amorphous In-Ga-Zn oxide (In:Ga:Zn = 1:3:6), Ga atom (bonded to 4 O at 1.79 to 1.89 Å), defect-free, quenched sample 1 | HSE06 on r2SCAN geometries (remark: such values missed their lab check; a learned potential made the glass) | ⁷¹Ga QCC (C_Q): 16.9 MHz
free pair of neutral silicon and lutetium atoms, lowest electronic state found, head-on collision, by centre-of-mass energy | scalar-relativistic Hartree-Fock (remark: not checked against measurements) | minimum internuclear distance at a collision energy of 1000 eV: 0.556 Å | minimum internuclear distance at a collision energy of 3000 eV: 0.3873 Å
ZrCuGe [Pnma], r2SCAN structure, axes b < a < c | HSE | a-axis ρ₀λ figure of merit in the constant-mean-free-path approximation: 14.8 ×10⁻¹⁶ Ω m² | ρ₀λ product along b (constant mean free path approximation): 24.6 ×10⁻¹⁶ Ω m² | c-axis ρ₀λ figure of merit in the constant-mean-free-path approximation: 25.6 ×10⁻¹⁶ Ω m² | resistivity-mean free path product ρλ in the constant-λ approximation (from the orientationally averaged conductivity): 20.4 ×10⁻¹⁶ Ω m²
Si-terminated NiSi2(111) with subsurface interstitial F, 2.0 F atoms/nm², most stable site 2.58 to 5.16 Å deep | rev-vdW-DF2 | lowest of three vibrational eigenfrequencies with only the F atom free to move: 171 cm-1 | median of the three fluorine vibration frequencies in the rigid-lattice approximation: 176 cm-1 | highest of the three F normal-mode frequencies in a rigid host: 189 cm-1
Al(CH3)ClI* ⟶ Al(CH3)I* + Cl* at the Al-terminated (110) facet of γ-phase TiAl | r2SCAN+rVV10//rev-vdW-DF2 (remark: this method puts whole depositions too far uphill; the slab's lower magnetic state isn't used) | ΔE of reaction with adsorbates at infinite separation: 0.19 eV
intermediate in the aqueous oxidation of the In-Sb bond of In(OH)2(H2O)-SbH2 (a cluster model of InSb) by H2O2, 3 further explicit waters, etchant at 1 mol/L, multistep oxidation; at this point: with the bond whole and a new group other than water on the metal | B3LYP-D4/C-PCM | In–Sb(leaving group) distance: 2.778 Å
amorphous In-Ga oxide (In:Ga = 1:5), Ga atom (with a share of the trapped electrons; neighbours O at 1.84, 1.90 and 1.94 Å; nearest metal Ga at 2.55 Å; 4.61 Å from the defect) at an O vacancy holding one H (charge -1; as H on metal; the missing O was bonded to 3 Ga; nearest metals Ga at 2.1 Å, Ga at 2.2 Å, Ga at 2.3 Å, Ga at 3.1 Å and Ga at 3.7 Å) | LAK ΔSCF on r2SCAN geometries (remark: not checked against measurements; a learned potential made the glass; metals trap two of the electrons, and in HSE06 such forms are almost never as stable as charge +1; includes a lasting rearrangement of the glass; without the cell's charged background, about 0.2 eV higher per unit of positive charge) | Ga 2p core-level binding energy shift relative to the Ga average in the defect-free film: -0.38 eV
Ge(110) covered with hydrogen except at the reacting site, band of the bend of GeH bonded to three Ge (4 modes per cell) at the reacting site before the step Si2H6(g) → Si2H5* + H* (at two bonded surface atoms (bare Ge and bare Ge)), 1.4 nm² cell | r2SCAN+rVV10 (remark: not checked against measurements; this method's intensities are noisy on Si and Ge, and weak ones by twofold or more) | IR band intensity per simulation cell (electric field along the surface normal): 1.2 km/mol
aqueous-phase reaction of HF with SiH2(OH)-SiH2OH (Si cluster model) that breaks the Si-Si bond, 3 further explicit waters, etchant at 1 mol/L, associative path | ωB97M-V/SMD//B3LYP-D4 (remark: this method missed its lab check) | Gibbs free energy of the reactant complex relative to the separated reactants at 25 °C: 19.5 kJ mol⁻¹ | ΔG‡(TS1) vs. separated reactants (Si–F formation, 25 °C): 53.2 kJ mol⁻¹ | ΔG(INT1, adduct) at 25 °C relative to separated reactants: 48.3 kJ mol⁻¹ | free energy of the Si–Si cleavage transition state TS2 at 25 °C relative to the reactants at infinite separation: 63.4 kJ mol⁻¹ | free energy of intermediate 2, with the bond cleaved and a new group on the centre, relative to the isolated reactants at 25 °C: 49.4 kJ mol⁻¹ | ΔG‡ of TS3 (step with 4 H transfers) with respect to the separated reactants at 25 °C: 63.5 kJ mol⁻¹
a single Ti adatom at a close-packed step of Mo(110) | GGA-PBEsol (remark: the same calculation in r2SCAN+rVV10 missed its lab check on metal adatoms) | adatom binding energy at the foot of the step, relative to the free atom (negative if bound): -6.459 eV
W(110) (clean surface), reaction AlEt3 → AlEt2* + Et* (AlEt3 = triethylaluminium), 1.13 nm² cell, gas at 10 Pa | transition-state theory on optB88-vdW//r2SCAN+rVV10 (remark: r2SCAN+rVV10 missed its lab check on sticking probabilities; a lower path may exist; a lower, reacted state exists; the saddle may be that of another motion) | lg(k/s⁻¹) for the reaction starting from the adsorbed state, 250 °C: 12.8
the gas-phase protolysis SiH3N(CH3)2 + HCl → SiH3Cl + HN(CH3)2 | PBE0-D3(BJ)//ωB97X-D3(BJ) | Δ_rH(298 K): -42.1 kJ mol⁻¹
IrAl [Pm-3m], (110) surface | RPBE//rev-vdW-DF2 (remark: not checked against measurements) | work function: 4.87 eV
amorphous Ta2O5 bearing 4.7 OH groups per square nanometer, C atom (in C2H6Al; bonded to 3 H and Al; one of 2 alike) of the adsorbed product of the step O-H* + AlMe3 → O-AlMe2* + CH4, coverage 0.79 per nm² | HSE06 ΔSCF on r2SCAN+rVV10 geometries (remark: not checked against measurements; one small patch, and a learned potential made the glass; the surface is metastable, as it has a lower form; the product may have lower forms) | ΔBE(C 1s) vs. C bonded to 3 H and Al in AlMe3(g): -2.03 eV
wurtzite zinc monoxide [No. 186], vacancy–H defect pair (V_Zn–H_i), charge -1, Cs symmetry, local vibrational mode: the 3rd highest of 5 found about its light atoms, a bend or wag of H across its bond to O | r²SCAN (remark: further local modes may be missing) | change in harmonic wavenumber upon deuteration at the defect's H site: -219.5 cm-1 | ν(H)/ν(D) (harmonic, H → D at the defect): 1.335 | harmonic isotopic shift on replacing ¹⁶O with ¹⁸O at a site 0.98 Å from the defect's H: -3.4 cm-1
polar orthorhombic (Pca21) Hf0.5Zr0.5O2 with Ti on 6.25% of the cation sites, (001) film at +1% biaxial strain, one quasi-random Hf15Zr15Ti2O64 cell, uniform polarization reversal with oxygen crossing the cation planes, through Pbcm | r²SCAN (remark: the same calculation in r2SCAN+rVV10 missed its lab check; real films switch at far lower fields) | intrinsic E_c from the steepest slope of the path (forward): 15.5 MV/cm | ideal coercive field from the steepest point of the switching energy profile, backward: 15.6 MV/cm
the gas-phase reaction WOI3 → WI3 + O | PBE0-D3(BJ) (remark: not checked against measurements) | Δ_rH(298 K): 661.4 kJ mol⁻¹ | Δ_rS(298 K, 1 bar): 128 J/(mol K)
h-BN [P63/mmc], interstitial H, at the measured lattice, charge 0, spin 1/2, about C3v symmetry, nucleus: B with 3 N at 1.44 to 1.45 Å, 2.43 Å from the atom with the most spin, mean of 3 alike | HSE (remark: this charge is never the stable one; in a test radical the isotropic part was over 25% off the all-electron value) | a_iso(¹¹B): -1.26 MHz | ¹¹B anisotropic hyperfine constant b (A∥ = a + 2b): 1.12 MHz
gaseous MoBr(CO)2, name: bromodicarbonylmolybdenum | B2GP-PLYP-D3(BJ)//ωB97X-D3(BJ) (remark: a ground state's spin is unsure) | change in electronic energy from quartet to doublet: -0.06 eV
C2H2 on Si/Ti-terminated Ti5Si3(0001) | rev-vdW-DF2 (remark: the program warned about an electronic state) | shortest C–Si bond length between adsorbate and surface: 1.95 Å | shortest C–Ti bond length between adsorbate and surface: 2.09 Å | r_max(C–H), adsorbate-internal bonds: 1.11 Å | d(C–C) in the adsorbate: 1.42 Å
fluorinated monoclinic HfO2(-111) surface at a F coverage of 18.3 nm⁻², reaction Hf* + F* + Sn(acac)2(g) → Hf(acac)* + SnF(acac)(g) at a top Hf atom (originally bonded to already come out onto the surface, 6.3 Å from its site, and has 6 F), in a rebuilt form of the surface, 1.31 nm² cell | rev-vdW-DF2//r2SCAN+rVV10 (remark: not checked against measurements; the surface has many rebuilt forms, and lower ones may exist; the surface is metastable, as it has a lower form) | reaction energy of the ligand's uptake: -1.01 eV
(100)-oriented Si0.5Ge0.5 in the 2×1 dimer reconstruction with one chemisorbed H at every dimer atom, C atom (in C5H3F6O2; bonded to 3 F and C; one of 2 alike) of reacted hexafluoroacetylacetone (enol) (turned into C5H3F6O2 (with H from the slab, on Si)), coverage 0.82 per nm² | PBEsol ΔSCF on r2SCAN+rVV10 geometries (remark: not checked against measurements; one random arrangement of the alloy; other products may be lower) | C 1s core-level shift (CLS) referenced to C in gas-phase hfacH bound to 3 F and C with bond lengths to heavy atoms of 1.34, 1.34, 1.34 and 1.52 Å: -2.10 eV
the gas-phase reaction Ti(C5Me5)Br3 → Ti(C5Me5)Br2 + Br | PBE0-D3(BJ) | length of the Ti-Br bond to the dissociating ligand before dissociation: 2.378 Å | overall Wiberg-Mayer bond order between the leaving ligand and the rest of the complex: 0.95 | relaxed force constant of the dissociating bond: 171 N/m | Q_Bader(L), L = leaving ligand, reactant geometry: -0.55 e | D_e (frozen fragment geometries): 355 kJ mol⁻¹
breaking of the Si-N bond by F⁻(aq) in silicon nitride modeled as the cluster Si(NH2)(OH)2-NHSiH3, 3 further explicit waters, etchant at 1 mol/L, an alternative to the lowest path found, associative path | ωB97M-V/C-PCM//B3LYP-D4 (remark: this method missed its lab check; ωB97M-V's Si-N barriers are far below those from measured etch rates) | largest free energy barrier at 25 °C measured from the reactants or any preceding minimum: 76.2 kJ mol⁻¹